DFT results

With r2SCAN, we obtain for Ti3RuO8 (Immm) a largest atomic moment of 1.08 μB, a magnetisation of 0.00 T, a size of the spin polarisation at Fermi level of 0.00 % and a lead of parallel spins over the best other order of -34 meV per magnetic atom.